Simulation summary

| crystal | system | method | remark | result |
|---|---|---|---|---|
| As dangling bond with two Ga and one Al back bonds near the interface between Al2O3 and As-terminated GaAs(001) | 1.0 Å into the GaAs from interface 2, the lower As-terminated (001) face of GaAs against Al2O3, total charge +1, reaction: among the atoms of As-H, a step that breaks As-H and forms As-H and As-As | hybrid DFT (HSE06) | one path at one site in one model; a more direct path may be much lower; the atom ends bonded to another, not bare; not checked against measurements | barrier height for the reverse reaction 1.46 eV |
| uncovered Al(111) surface | reaction CoCp2 → Co(C5H5)* + C5H5* (dissociative adsorption), 1.10 nm² surface cell | RPBE//r2SCAN+rVV10 | r2SCAN+rVV10 missed its lab check on barriers; a higher saddle may lie on the way; the saddle covers only a later part of the step; the saddle covers only part of the step | activation energy for the back reaction 1.71 eV |
| ordinary Si-Si bond near the interface between SiO2 and Si(001) (model 2) | 1.9 Å into the Si from interface 1, total charge 0, reaction: Si-Si + HF → Si-F + H-Si | HISS | one path at one site in one model; an end point may not be fully relaxed; not checked against measurements | barrier height for the reverse reaction 2.75 eV |
| beta-Si3N4 (0001) surface bearing 6.0 NH2 and 6.0 NH per nm² | etch step (*N)2(*NH)SiF + HF(g) + NH3(g) → (*N)(*NH)SiF2 + *NH + NH3(g) (HF breaking the Si-N back bond (to *N), with NH3 as the proton's relay), 1.50 nm² surface cell | rev-vdW-DF2//r2SCAN+rVV10 | r2SCAN+rVV10 missed its lab check on barriers; a higher saddle may lie on the way; the saddle covers only a later part of the step; the saddle covers only part of the step | energy barrier of the back reaction from the adsorbed products 0.09 eV |
| an O vacancy near the interface of orthorhombic HfO2(100) on amorphous SiO2 | 5.0 Å into the amorphous SiO2 from interface 1, total charge +1, reaction: Si-H-Si → Si-Si + H on a nearby anion | DFT (r2SCAN) | one path at one site in one model; may include a change elsewhere in the stack; the end differs between HSE06 and r2SCAN; not checked against measurements | barrier height for the reverse reaction 0.30 eV; reaction energy ΔE_r (E_FS − E_IS) 1.23 eV |
| InAs (110) surface, no adsorbates | etch step *InBr + Br2(g) → *InBr-Br + Br (on 1 As), where Br is shared with In (Br2 splitting its Br-Br bond; once the site has reacted with 1 Br2), 1.57 nm² surface cell | r2SCAN+rVV10 | not checked against measurements; a barrierless path may exist; a higher saddle may lie on the way; a lower path may exist; other bonds change too; the product isn't quite the equation's; the saddle covers only a later part of the step; the saddle covers only part of the step | energy barrier for the back reaction 0.04 eV |
| uncovered Ta(110) surface | reaction MoCl4* → MoCl3* + Cl* (further dissociation; following MoCl5 → MoCl4* + Cl*; the grafted Mo is bonded to four Ta of the surface), 1.23 nm² surface cell | rev-vdW-DF2//r2SCAN+rVV10 | not checked against measurements; a lower path may exist; other bonds change too; the starting surface has a lower form | activation energy for the back reaction 0.46 eV |
| Si• with Ge, O and Si back bonds near the interface of HfO2/SiO2 on Si0.5Ge0.5(001) coherently strained to Si | 0.4 Å into the Si0.5Ge0.5 from interface 4, the lower (001) face of Si0.5Ge0.5 against SiO2, total charge 0, reaction: Si-H + H2O → Si-OH + H2 | r2SCAN+rVV10 | one path at one site in one model; the products have a lower arrangement; not checked against measurements | barrier height for the reverse reaction 1.43 eV; reaction energy ΔE_r (E_FS − E_IS) 0.98 eV |
| an As dangling bond (backed by two Ga and one In) near the interface of Al2O3 on In0.5Ga0.5As(110) | 1.1 Å into the In0.5Ga0.5As from interface 2, the lower (110) face of In0.5Ga0.5As against Al2O3, total charge -1, reaction: As-H + H in a bond of the channel → bare As + H2 | DFT (r2SCAN) | one path at one site in one model; the products have a lower arrangement; not checked against measurements | barrier height for the reverse reaction 1.40 eV |
| an O vacancy near the interface of amorphous ZrO2 on amorphous Al2O3 | 0.9 Å into the amorphous Al2O3 from interface 1, total charge +2, reaction: H in the O vacancy + H on a nearby anion → the vacancy + H2 | DFT (r2SCAN) | one path at one site in one model; the products have a lower arrangement; not checked against measurements | barrier height for the reverse reaction 0.63 eV; reaction energy ΔE_r (E_FS − E_IS) 0.18 eV |
| α-quartz SiO2(0001) with 9.7 Q2 silanols (OH groups) per nm² | etch step (*O)2SiF2 + HF(g) + NH3(g) → (*O)SiF3 + *OH + NH3(g) (HF breaking the Si-O back bond, with NH3 as the proton's relay), 1.44 nm² surface cell | HSE06-D3(BJ)//r2SCAN+rVV10 | r2SCAN+rVV10 missed its lab check on barriers; a barrierless path may exist; a higher saddle may lie on the way; the saddle covers only a later part of the step; the saddle covers only part of the step | energy barrier of the back reaction from the adsorbed products 0.17 eV |
| H-terminated Si(100)-(2×1) (one H per dimer atom) | etch step (*Si)2(*SiH)Si• + Cl2(g) → (*Si)2(*SiH)SiCl + Cl(g) (the dangling bond taking Cl from Cl2), 1.18 nm² surface cell | RPBE//r2SCAN+rVV10 | r2SCAN+rVV10 missed its lab check on barriers; other bonds change too; semilocal DFT tends to lower or remove radicals' barriers | energy barrier for the back reaction from the adsorbed product complex 2.91 eV; overall E_a (max. rise from any state to a later one, incl. desorption) 1.34 eV |
| aminated m-HfO2(001) with 3.8 bridging NH2 and 3.8 bridging OH per nm² | etch step *Hf + *OH + HF(g) + H2O(g) → *Hf-F + H2O(g) + H2O(g) (HF turning OH into H2O, with H2O as the proton's relay), 1.06 nm² surface cell | ωB97M-V//r2SCAN+rVV10 | not checked against measurements; a barrierless path may exist; other bonds change too; the path doesn't form the gaseous product; the surface is metastable, as it has a lower form | energy barrier of the back reaction from the adsorbed products 1.06 eV |
| a Si dangling bond (backed by three O) near the interface of SiO2 on Si0.5Ge0.5(001) strained to Si | 3.6 Å into the amorphous SiO2 from interface 2, total charge 0, reaction: Si-H + H′2 → Si-H′ + HH′ | r2SCAN+rVV10 | one path at one site in one model; an end point may not be fully relaxed; the path dips below its end; the same calculation in HSE06 missed its lab check | barrier height for the reverse reaction 2.55 eV; reaction energy ΔE_r (E_FS − E_IS) -0.21 eV |
| Ga DB backed by three As atoms near the GaAs(110)/HfO2 interface | 1.0 Å into the GaAs from interface 2, the lower (110) face of GaAs against HfO2, total charge 0, reaction: Ga• + NH3 → Ga-NH2 + H | LC-ωPBE | one path at one site in one model; the released atom ends up bonded, not free; not checked against measurements | barrier height for the reverse reaction 1.20 eV |
| otherwise hydrogen-covered germanium (001)-(2×1) surface | reaction SiH2CH3* + H* → SiH2* + CH4(g) (elimination from an adsorbed fragment; the group's CH3 leaves with the other site's H) at the two atoms of one dimer (Ge-SiH2CH3 and Ge-H), 2.56 nm² surface cell | RPBE//r2SCAN+rVV10 | not checked against measurements; the path's product lies well above the lowest | reverse barrier height with respect to the products in their adsorbed state 1.10 eV |